[HISS] Mg5Y (P4/mmm), (101) surface, 13.3 Å film: calculated energy band gap = 0.00 eV
[hybrid DFT (HSE06)] Ta3MoC4 (#221): calculated energy band gap = 0.00 eV
[HISS] TaMo8 (#139), (110) face, film 13.3 angstroms in thickness: calculated energy band gap = 0.00 eV
[PBEsol+D3] CdAt2 (R-3m), sheet, 1 layer: calculated energy band gap = 1.95 eV
[hybrid DFT (HSE06)] MgCdHg3O5 (Cm): calculated energy band gap = 0.00 eV
[DFT (r2SCAN)] ordered Ta1.5Nb1.5B4 (#2): calculated energy band gap = 0.00 eV
[r2SCAN+D3(BJ)] VTeI (#11), sheet, 2 layers thick: calculated energy band gap = 0.73 eV
[DD-r2SCANH] SrTiSn2O6 (#99): calculated energy band gap = 2.77 eV
[hybrid DFT (HSE06)] Tl2S2Te (#36), (110) face, film 11.9 angstroms in thickness: calculated energy band gap = 1.79 eV
[DFT (PBEsol)] PtPdIn (#12), (010) face, film 8.2 angstroms in thickness: calculated energy band gap = 0.00 eV
[AM05] Ti2Ge (P-62m): calculated energy band gap = 0.00 eV
[vdW-DF2] Zr2Co2Cu (#127), (100) face, film 13.2 angstroms in thickness: calculated energy band gap = 0.00 eV
[r2SCAN-L] ScZr4N4 (#87): calculated energy band gap = 0.00 eV
[HSEsol] Pt7Cu5 (C2/m): calculated energy band gap = 0.00 eV
[hybrid DFT (HSE06)] AlIn2B3P3Sb3 (#157): calculated energy band gap = 1.08 eV
[evGW0@r2SCAN] AgAl2In3Se8 (#81): calculated energy band gap = 1.63 eV